First-principles data

We ran r2SCAN+rVV10 on a free-standing (111) slab of polar orthorhombic (Pca21) HfO2 with 3 cation layers (c-axis polarization, 1×2 surface periodicity, positive face gaining and negative face losing 1 O²⁻ per 90 Å²) (remark: not checked against measurements) and found that its interlayer relaxation between cation layers 1 and 2 relative to the bulk (numbered from the positive polar surface) is 2.0 % and its interlayer relaxation between cation layers 2 and 3 relative to the bulk (numbered from the positive polar surface) is -0.5 %.